Computed values

ωB97X-D3(BJ) run on the transition state of the gas-phase protolysis Mo(N(CH3)2)4 + N2H4 → Mo(N(CH3)2)3(NH2NH) + HN(CH3)2, singlet path finished: Mo-N distance (breaking bond) = 2.21 Å, Mo-N Mayer bond order (breaking bond) = 0.55, H-N distance (breaking bond) = 1.32 Å, H-N Mayer bond order (breaking bond) = 0.45, Mo-N distance (forming bond) = 2.22 Å, Mo-N Mayer bond order (forming bond) = 0.59
ωB97X-D3(BJ) run on gas-phase reaction Mo(N(CH3)2)4 + C6H5OH → Mo(OC6H5)(N(CH3)2)3 + HN(CH3)2, second reactant: a molecular model of a phenolic hydroxyl; surface modeled: an oxidised carbon mask, or a resist finished: Mo-N distance (reacting bond in the first reactant) = 1.93 Å, Mo-N Mayer bond order (reacting bond in the first reactant) = 0.96, Hirshfeld charge on the Mo in the first reactant = 0.64 e, H-O distance (reacting bond in the second reactant) = 0.96 Å, H-O Mayer bond order (reacting bond in the second reactant) = 0.96